GGA-PBEsol run on Al3Co2Mn in P4/mmm, tetragonal finished: magnetic moment per atom = 0.30 μ_B/atom